First-principles data

crystal, space group, functional, ε_static (point-charge screening)
monoclinic TlThF₅, No. 14, DFT (r2SCAN), 17.6
tetragonal Si₂BP, No. 122, DFT (r2SCAN), 11.8
triclinic TeSe₃O, No. 1, r2SCAN+rVV10, 18.0
perovskite LaWN₃, -, DFT (r2SCAN), 67.3
monoclinic CuAlTeS, No. 9, r2SCAN+rVV10, 9.5
monoclinic fergusonite-type HoNbO₄, -, DFT (r2SCAN), 18.5
K2CuNbS4, Fddd, DFT (r2SCAN), 8.0
Li2GeS3, P61, DFT (r2SCAN), 7.3